Formula & System & Method & Remark & Result \\
\hline
amorphous SiO2 with 4.1 OH per nm² & reaction O-H* + Ir(MeCp)(chd) → O-Ir(chd)* + MeCpH (Ir(MeCp)(chd) = (1,3-cyclohexadiene)(methylcyclopentadienyl)iridium) at a full inhibitor layer of (dimethylamino)trimethylsilane (bound by SiMe3(NMe2) + H* → SiC3H9* + C2H7N; 2.8 per nm²), less one molecule per cell,, 1.45 nm² cell & r2SCAN+rVV10 & not checked against measurements; one patch of a glass that a learned potential made; the slab has a lower form & ΔETS (vs. separated reactants) 1.27 eV; Ea from the adsorbed state 1.98 eV; ΔETS = ETS(with inhibitor) − ETS(without inhibitor), best site on each surface 0.54 eV; energy of the adsorbed products relative to the separated reactants 0.61 eV; reaction energy from the separated reactants to the separated products 1.32 eV \\
2×1-reconstructed Ge(100) with both atoms of each dimer terminated by one H apiece & Si2H6 adsorbed, 1.28 nm² cell, gas at 10 Pa & transition-state theory on HSE06-D3(BJ)//r2SCAN+rVV10 & not checked against measurements & common logarithm of the fraction of sites occupied by the intact molecule at equilibrium at 250 °C, disregarding reactions -6.7 \\